SiGe2S6 (C2) / DFT-PBEsol / atomic volume: 22 A^3/atom
HfSSe (No. 164), freestanding sheet, 4 layers / PBE0@PBE / valence band maximum below the vacuum level: 6.5 eV
corundum-type Ga2O3 (0001), 4.5 Å film / DFT (LDA) / valence band maximum below the vacuum level: 6.4 eV
α-CdO4S (No. 31), Cu-for-Cd substitution (Cu_Cd), 1 in 4 / r2SCANh / calculated highest occupied to lowest unoccupied eigenvalue gap: 2.351 eV / net spin magnetization integrated over the cell: 1 μB / max. atomic spin moment ms: 0.770 μB
AgCuNiSn, slab cut parallel to the (110) plane, about 9 Å thick, with Au for the outermost Sn / r2SCAN+SOC / work function Φ: 4.6 eV
Co2PdNi (Pmmm), (110) surface, 4.2 Å film / DFT (r2SCAN) / calculated energy gap: 0.0 eV
CrCuSe2 (11-20) (No. 160), 3.6 Å film / DFT (r2SCAN) (remark: doubtful: it includes the strain energy of another functional's geometry) / surface formation energy: 0.5 J m-2
orthorhombic Cu2GeSe3 (100), 4.0 Å film / DFT-PBEsol / valence band maximum below the vacuum level: 4.8 eV
epsilon-InSe (No. 187), freestanding sheet, 1 layer / HSEsol / valence band maximum below the vacuum level: 6.6 eV
AlBGaInSb4 (010) (No. 8), 8.5 Å film / DFT-PBE / calculated energy gap: 0.8 eV
fcc Al / DFT (LDA) / N(E) within ~0.2 eV of EF: 0.402 states/eV per atom
wurtzite AlP (10-10) (No. 186), 16.7 Å film / HSE06@PBE / valence band maximum below the vacuum level: 6.2 eV